Task: estimate the MACE-MPA-0 (machine-learned potential) result for orthorhombic Hf2NbVO8 (space group Cmm2) (remark: without LO-TO splitting).
Answer: top optical phonon 746 cm⁻¹